Calculated properties

Compound & Case & Functional & Remark & ΔE per added molecule (2.09 → 2.61 molecules/nm², ΔE < 0 favorable) [eV] \\
\hline
clean rutile TiO$_{2}$ (110) surface & ordered monolayer of the phosphonic acid C6H6F9O3P (R-PO(OH)2 → RPO3H* + H*, R = 1H,1H,2H,2H-perfluorohexyl, H* on a surface anion) & BEEF-vdW on rev-vdW-DF2 geometries & not checked against measurements; sensitive to the slab's thickness; a small difference, which magnifies errors & -1.9 \\